{"formula": "gaseous SCl⁺", "case": "triplet, cation of: sulfur monochloride", "xc": "ωB97X-D3(BJ)", "Hirshfeld charge on the S atom [e]": 0.61, "Hirshfeld charge on the Cl atom [e]": 0.39, "Hirshfeld spin population on the S atom": 1.49, "Hirshfeld spin population on the Cl atom": 0.51}
{"formula": "gaseous SOBr⁺", "case": "singlet, cation of: bromooxosulfur", "xc": "ωB97X-D3(BJ)", "Hirshfeld charge on the S atom [e]": 0.68, "Hirshfeld charge on the O atom [e]": -0.04, "Hirshfeld charge on the Br atom [e]": 0.36}
{"formula": "gaseous SOCl⁺", "case": "singlet, cation of: chlorooxosulfur", "xc": "ωB97X-D3(BJ)", "Hirshfeld charge on the S atom [e]": 0.73, "Hirshfeld charge on the O atom [e]": -0.03, "Hirshfeld charge on the Cl atom [e]": 0.29}
{"formula": "gaseous SF3⁻", "case": "singlet, anion of: sulfur trifluoride", "xc": "ωB97X-D3(BJ)", "Hirshfeld charge on the S atom [e]": -0.04, "least positive Hirshfeld charge on one F atom [e]": -0.38, "most positive Hirshfeld charge on one F atom [e]": -0.20}
{"formula": "gaseous SO2(OH)⁺", "case": "singlet, cation of: hydroxodioxosulfur", "xc": "ωB97X-D3(BJ)", "Hirshfeld charge on the S atom [e]": 0.84, "least positive Hirshfeld charge on one lone O on the central S [e]": -0.07, "most positive Hirshfeld charge on one lone O on the central S [e]": -0.05, "Hirshfeld charge on the hydroxo ligand [e]": 0.27}
{"formula": "gaseous SH(OEt)⁺", "case": "doublet, cation of: ethoxohydridosulfur", "xc": "ωB97X-D3(BJ)", "Hirshfeld charge on the S atom [e]": 0.51, "Hirshfeld charge on the lone H on the central S [e]": 0.15, "Hirshfeld charge on the ethoxo ligand [e]": 0.34, "Hirshfeld spin population on the S atom": 0.63, "Hirshfeld spin population on the lone H on the central S": 0.02, "Hirshfeld spin population on the ethoxo ligand": 0.35}
{"formula": "gaseous S(OH)(OEt)⁻", "case": "doublet, rearranged, anion of: ethoxo(hydroxo)sulfur", "xc": "ωB97X-D3(BJ)", "Hirshfeld charge on the S atom [e]": -0.36, "Hirshfeld spin population on the S atom": 0.63}
{"formula": "gaseous HSO2", "case": "name: hydridodioxosulfur", "xc": "ωB97X-D3(BJ)", "Hirshfeld charge on the S atom [e]": 0.44, "Hirshfeld charge on each O atom [e]": -0.27, "Hirshfeld charge on the H atom [e]": 0.10, "Hirshfeld spin population on the S atom": 0.41, "Hirshfeld spin population on each O atom": 0.24, "Hirshfeld spin population on the H atom": 0.10}